Simulation summary

Formula; Symmetry; Method; Result
silicon–germanium with 10% germanium content, grown at 575 °C and doped with gallium to 10^18.1 atoms/cm³; -; VASP (PBEsol with hybrid band edges); "common logarithm of the number of holes per cubic centimeter 17.98; supersaturation expressed as a chemical potential difference -0.188 eV"
MnBrCl; Pmm2; r2SCAN+rVV10; average volume per atom 27.8 A^3/atom
zirconium nitride fluoride; Pmmn; DFT-r2SCAN; average volume per atom 13.0 A^3/atom
ML hexagonal BN structure no. 356298 (atoms added: 2 C and 1 Si, atoms removed: 1 B and 1 N); -; DFT-r2SCAN; energy relative to the starting structure -0.98 eV